| Formula | Symmetry | Method | Volume per atom [Å^3/atom] |
|---|---|---|---|
| monoclinic K2Al2SeSTe2 | C2 | PET-OMAD-S (machine-learned potential) | 31.0 |
| triclinic TaIrRhCo | P-1 | r2SCAN meta-GGA | 13.7 |
| LaY2RhPd2Sn3 | Amm2 | DFT (PBEsol) | 21.6 |
| monoclinic PtAgO2 | P2/m | DFT-LDA | 13.0 |
| cubic CaCu3Si4O12 | Im-3 | r2SCAN+rVV10 | 8.3 |
| rhombohedral Al3GaSbAs3 | R3m | DFT-LDA | 23.8 |
| hexagonal BaPdAs | P-6m2 | rev-vdW-DF2 | 26.7 |
| tetragonal Pt2OCl2 | I41/amd | MACE-MPA-0 (machine-learned potential) | 21.9 |
| orthorhombic Ti2Pt3 | Cmcm | EAM (force field) | 16.0 |
| orthorhombic K4IBrCl2F4 | Amm2 | PET-MAD-S 1.6 (machine-learned potential) | 24.0 |
| tetragonal Fe2CoSi | I4/mmm | DFT (PBEsol) | 10.5 |
| monoclinic SrZn2AlGe | C2 | SevenNet-l3i5 (machine-learned potential) | 20.7 |